DFT results

| compound | case | theory | remark | Hirshfeld (stockholder) charge of the reacting H atom in the transition structure [e] | Hirshfeld (stockholder) charge of the reacting Zr atom in the transition structure [e] | Hirshfeld (stockholder) charge of the reacting N atom in the transition structure [e] | slab HOMO energy vs. vacuum after reaction (any gas-phase product removed) [eV] | post-reaction slab LUMO (vs. vacuum, any volatile product removed) [eV] |
|---|---|---|---|---|---|---|---|---|
| amorphous InGaZnO4 with 6.9 OH per nm² | reaction O-H* + ZrCp(NMe2)3 → O-Zr(C5H5)(NMe2)2* + HNMe2 (first ligand exchange), 1.16 nm² cell | r²SCAN+rVV10 | one patch of a glass that a learned potential made | 0.07 | 0.93 | -0.19 | -5.13 | -3.34 |